[CCSD(T)//ωB97X-D3(BJ)] gaseous CH3CCl3, name: 1,1,1-trichloroethane: vertical ionization energy = 11.24 eV
[r²SCAN+rVV10] otherwise clean Si(001)-2×1 with one C atom substituted at the nearest equivalent top-layer site that is not bonded to the site, reaction GeH3* → GeH2* + H* (decomposition of an adsorbed fragment; the group's H moves to a surface Si atom that is three or more bonds from its site, and its Ge atom bonds to a surface Si atom that is bonded to its site) at the two atoms of one dimer (Si-GeH3 and Si-H), lateral cell area of 2.36 nm² (remark: a bare dimer is flat rather than buckled in some state): zero-point correction to the reaction energy = 0.01 eV
[r²SCAN+rVV10//rev-vdW-DF2] CH₃CCH(ads) → CH₃CC(ads) + H(ads) on ε-TaN(10-11) (N termination) (remark: not checked against measurements): reaction energy (each species adsorbed separately) = 0.02 eV
[r²SCAN-D4//ωB97X-D3(BJ)] the gas-phase ion-pair formation e⁻ + CI2 → CI⁺ + I⁻ + e⁻ (remark: not checked against measurements): thermochemical threshold energy at 0 K = 7.86 eV
[r²SCAN+rVV10] free-standing (101) slab of polar orthorhombic (Pca21) HfO₂ with 8 cation layers, polar c axis, 36 Å² surface cell with 1 H₂O adsorbed per face and 1 H⁺ moved from the P+ face to the P− face (remark: not checked against measurements): mean bond length of O bound to 2 cations (at the polarization's positive face) = 2.02 Å, mean Bader charge of O bound to 2 cations (at the polarization's positive face) = -1.28 e, mean bond length of O bound to 3 cations (at the polarization's positive face) = 2.16 Å, mean Bader charge of O bound to 3 cations (at the polarization's positive face) = -1.32 e, mean bond length of OH bound to 2 cations (at the polarization's positive face) = 2.20 Å, mean Bader charge of OH bound to 2 cations (at the polarization's positive face) = -0.69 e
[G₀W₀@r²SCAN + r²SCAN relaxation energies] cubic Y₂O₃, tantalum at an interstitial site (Taᵢ) (remark: a lower state may be missing; spin-orbit coupling matters here, and is left out; less sure for a partly filled d or f shell; an unsure finite-size correction; the host's gap may be too narrow; not converged with the cell's size; not checked against measurements): transition level above valence band (+5/+4) = 3.04 eV
[PBEsol with a finer k-mesh on r²SCAN+rVV10 geometries] a shorted capacitor of polar (Pca21) HfO2 (001) between Ir(111) electrodes, 8 cation planes thick, fcc Ir strained to fit the film, abrupt single-domain model, polarization counted from cubic fluorite (remark: the same calculation in r2SCAN+rVV10 missed its lab check; the electrode is strained by up to 6.4%; includes any change in the interface's bonding): change in the electron barrier on polarization switching (pointing away from the electrode minus toward it) = -0.05 eV
[r²SCAN+rVV10] α-cristobalite SiO2(101) with 4.9 single silanols per nm², N atom (in C12H33N4Ti; bonded to 2 C and Ti; N-C 1.45 to 1.46 Å, N-Ti 1.98 Å) of reacted Ti(NEtMe)4 (turned into C12H33N4Ti (with H from the slab, on O)), coverage 0.61 per nm² (remark: other products may be lower): height above the adsorbate-free surface's top heavy atom = 3.8 Å